crystal & space group & case & theory & result \\
\hline
FePtNi2 & I4/mmm & - & PBEsol+DMFT & largest lasting moment of a d shell in the paramagnet 2.621 μB; largest instantaneous moment of a d shell 2.825 μB \\
Nb3Ir & Pm-3n & - & PBEsol+DMFT & largest lasting moment of a d shell in the paramagnet 0.063 μB; largest instantaneous moment of a d shell 1.718 μB \\
AgCr4MnSe8 & I-4m2 & - & PBEsol+DMFT & largest lasting moment of a d shell in the paramagnet 4.329 μB; largest instantaneous moment of a d shell 4.395 μB \\
Ga$_3$Co$_4$Ge & No. 146 & substitutional Si on the Ge site (Si$_{Ge}$), substitution level 1/4 & PBEsol+DMFT & largest lasting moment of a d shell in the paramagnet 0.340 μB; largest instantaneous moment of a d shell 1.419 μB \\
Co$_2$RhMo & No. 156 & (11$\bar{2}$0) slab, 4.0 Å thick layer & PBEsol+DMFT & largest lasting moment of a d shell in the paramagnet 1.643 μB; largest instantaneous moment of a d shell 1.896 μB; mass enhancement of the quasiparticles 4.075 \\
Al$_3$ZnCo$_2$ & No. 123 & (110) slab, 6.1 Å thick layer & PBEsol+DMFT & largest lasting moment of a d shell in the paramagnet 0.470 μB; largest instantaneous moment of a d shell 1.405 μB; mass enhancement of the quasiparticles 1.708 \\
Ni$_3$Cu$_2$Co$_2$ & No. 2 & - & PBEsol+DMFT & largest lasting moment of a d shell in the paramagnet 1.179 μB; largest instantaneous moment of a d shell 1.701 μB; mass enhancement of the quasiparticles 2.811 \\
NbSnS2Se2 & C2/m & - & PBEsol+DMFT & largest lasting moment of a d shell in the paramagnet 0.231 μB; largest instantaneous moment of a d shell 1.681 μB; mass enhancement of the quasiparticles 1.133 \\